DFT results

Ag8Ge (I4/mmm)
functional: r²SCAN
average volume per atom: 17.3 Å3/atom